Simulation summary

[r²SCAN on r²SCAN+rVV10 geometries] clean (110)-oriented GaAs surface, Hf atom (in Cl3Hf; bonded to 3 Cl, and to As of the surface) of the adsorbed product of the step HfCl4 → HfCl3* + Cl*, areal coverage of 0.74 per square nanometer (remark: the product may have lower forms): Q_Bader of Hf (ground state) = 2.16 e
[TASK on r²SCAN geometries] rhombohedral InGaZnO4 (R3m) with Si substituting for 25% of the Ga (3.1×10²¹ dopants per cm³), periodically doped crystal, Ga and Zn segregated by layer, neutral dopants, cell held at the pristine r2SCAN size and shape, no spin-orbit interaction (remark: the same calculation in HSE06 missed its lab check): BM shift (undoped host, RBA, same electron density n) = 1.906 eV, optical effective mass of the undoped host in the rigid-band approximation at the same electron concentration = 0.655 mₑ, bare plasma energy for the same number of electrons in the rigid bands of the undoped host = 2.54 eV
[r²SCAN ΔSCF on r²SCAN+rVV10 geometries] bare, unpassivated (0001) surface of the α polymorph of Al2O3, C atom (bonded to 3 C and Ru; one of 2 alike) of intact adsorbed Ru(EtCp)2, areal coverage of 0.73 per square nanometer (remark: not checked against measurements): core-level C 1s binding-energy shift (relative to C bonded to 3 C and Ru in gaseous Ru(EtCp)2) = 0.40 eV, initial-state part of the C 1s shift (relative to C bonded to 3 C and Ru in gaseous Ru(EtCp)2) = 1.13 eV, final-state (screening) part of the C 1s shift (relative to C bonded to 3 C and Ru in gaseous Ru(EtCp)2) = -0.73 eV
[LC-ωPBE-D3(BJ)/SMD//B3LYP-D4 with no outer waters and a literature proton hydration energy] the aqueous equilibrium [Ir(OH)4(H2O)2]⁻ ⇌ [Ir(OH)5(H2O)]²⁻ + H⁺ (remark: the same calculation in ωB97M-V/SMD missed its lab check; the method's mean absolute error on like measurements is 4.1 log units): pKa (25 °C) = 15.9
[scalar-relativistic r²SCAN] an isolated pair of neutral Al and Se atoms, lowest electronic state found, classical scattering by the repulsive part of the potential, Al striking Se at rest, by laboratory energy (remark: not checked against measurements; the basis may hold a barely bound electron too tightly): nuclear contribution to the stopping cross section at 1342 eV = 484 eV Å², nuclear contribution to the stopping cross section at 4025 eV = 666 eV Å²
[a mean-field microkinetic model on RPBE//rev-vdW-DF2 (worse than guessing on published processes)] thermal ALD of Mo3Si on Si-terminated Mo3Si(110) using MoI4 and then Si3H8, doses: 10 Pa for 2 s then 100 Pa for 10 s, with 5 s purges (remark: this model missed its lab check; growth from the precursor alone may be false; some by-products' volatility is assumed; self-limited growth, off the film's composition): net growth per cycle (GPC) of Mo at 100 °C = 3.6 atoms/nm², net growth per cycle (GPC) of Si at 100 °C = 7.3 atoms/nm²
[RPBE//r²SCAN+rVV10] Si0.5Ge0.5(100)-(2×1), one H on each dimer atom, with 6.5 H nm⁻² subsequently substituted by F, removal of one surface atom as GeF4(g), 1.23 nm² supercell (remark: not checked against measurements; a rebuilt layer, which a real surface needn't reach; an upper bound; one random arrangement of the alloy): lowest removal energy found among the sites, with any ligands supplied by the surface = 4.89 eV
[r²SCAN+rVV10] bare Ru(0001) slab, methoxo(methyl)bis(methylcyclopentadienyl)hafnium adsorbed on a full inhibitor layer of ethanol (bound by EtOH → C2H5O* + ½ H2; 5.7 per nm²), surface cell area 1.57 nm² (remark: not checked against measurements): molecular adsorption energy (negative if bound) = -0.59 eV
[PBEsol on r²SCAN geometries] tantalum(IV) carbide (TaC) [Fm-3m, #225], Ni diffusion via vacancies, substituting for Ta, as a complex with a vacant Ta site (remark: not checked against measurements; a lower path may be missing; activation energies built on it missed their lab check): migration barrier in all three dimensions = 3.98 eV, highest saddle-point energy for solute jumps, relative to the most stable solute–vacancy pair = 0.52 eV
[transition-state theory on ωB97M-V//r²SCAN+rVV10] amorphous HfO2 with 6.7 OH/nm², reaction O-H* + HfCp2Me2 → O-Hf(C5H5)2Me* + CH4 (HfCp2Me2 = bis(cyclopentadienyl)dimethylhafnium) at a full inhibitor layer of aniline (bound by aniline + OH* → C6H6N* + H2O; 4.2 per nm²), less one molecule per cell,, cell footprint 1.19 nm², gas pressure set to 10 Pa (remark: not checked against measurements; a surface atom is drawn up, over an unknown barrier; one patch of a glass that a learned potential made; with estimated vibrations): log10 of the net rate per site in s⁻¹ at 150 °C, ignoring competing reactions = -17.9, log10 of the net rate per site in s⁻¹ at 250 °C, ignoring competing reactions = -15.0, log10 of the net rate per site in s⁻¹ at 350 °C, ignoring competing reactions = -13.0
[RPBE-D3//r²SCAN+rVV10] EtI adsorbed on bare monoclinic WO3(001), undissociated, 0.92 molecules/nm² (remark: not checked against measurements): adsorption energy (negative if bound) = -0.69 eV
[RPBE//rev-vdW-DF2] N2O on CH2CHCH2-precovered Ir(111) (2.9 CH2CHCH2/nm²), supercell area of 1.03 nm² (remark: the same calculation in rev-vdW-DF2 missed its lab check on clean surfaces): adsorption energy E_ads (negative = bound) = 0.23 eV, adsorption energy difference from the bare surface (positive if weaker) = -0.03 eV
[r²SCAN+rVV10] monoclinic (P21/c) HfO2 with Si on 6.25% of the cation sites and Ce on 6.25% of the cation sites, stress-free, one quasi-random Hf28Si2Ce2O64 cell: mass density = 9.507 g cm⁻³, effective polar phonon frequency = 335 1/cm
[HSE06 ΔSCF on r²SCAN+rVV10 geometries] amorphous InGaZnO4 with 6.9 OH groups/nm², Si atom (bonded to 2 H and 2 I, and to O of the surface) of intact adsorbed SiH2I2, areal coverage of 0.86 per square nanometer (remark: its lab check passed, but had no case like this; one small patch, and a learned potential made the glass; the surface is metastable, as it has a lower form; at best metastable, as a reacted form is lower): Si 2p3/2 XPS binding energy referred to the vacuum level of the surface before adsorption and calibrated to a single measured peak = 107.16 eV
[DFT-r2SCAN] polar orthorhombic (Pca21) HfO2 with In on 3.12% of the cation sites and Ta on 3.12% of the cation sites, stress-free, one quasi-random Hf30InTaO64 cell, uniform polarization reversal with oxygen crossing the cation planes, through Pbcm (remark: not checked against measurements): polarization switching barrier = 179.4 meV per formula unit, energy of the switched state relative to the initial state, with the dopant sites unchanged = -0.1 meV per formula unit, Psp (half the switching charge along c) = 69.6 μC/cm²
[DFT-r2SCAN] germanium (Ge) [Fd-3m, #227], O_i at the 30° Shockley partial, Burgers vector 1/6⟨112⟩, line along ⟨110⟩, glide plane (111), core structure: glide set, with its core atoms paired along the line, one defect per 16.1 Å of line: nearest-neighbor distance of O at the dislocation core, charge state 0 = 1.79 Å, net atomic charge of O at the dislocation core from Löwdin population analysis, charge state 0 = -0.73 e, lowest-energy site to core center distance (q = 0) = 2.4 Å, ΔV/V (Voronoi) of its most favorable site in the clean core (q = 0) = 5.2 %